Calculated properties

Task: estimate the r2SCAN+rVV10 result for the ligand transfer F* + BBr3 → Br* + BFBr2, which hands Br to a top Si atom (originally bonded to 3 O and 1 F) on amorphous SiO2 with 4.1 F per nm² (1.45 nm² cell) (remark: this method missed its lab check on barriers; one patch of a glass that a learned potential made; the surface is metastable, as it has a lower form).
Answer: activation barrier (from the adsorbed state) 1.58 eV, transition-state energy (relative to the separated reactants) 1.07 eV, reverse barrier (from the adsorbed products) 1.50 eV and overall barrier (largest rise from any state to a later one, desorption included) 1.58 eV